Calculated properties

adsorbed CH3F → adsorbed CH3 + adsorbed F on η2-CuAl(001) with Al/Cu termination, lattice axes labelled so that b < c < a by rev-vdW-DF2 -> breaking C-F bond distance at the TS 1.80 Å, imaginary frequency of the transition state (magnitude, rigid slab) 549 cm-1, Bader charge on the adsorbate in the transition state (net) -0.41 e, change in forward activation energy on including zero-point energy -0.10 eV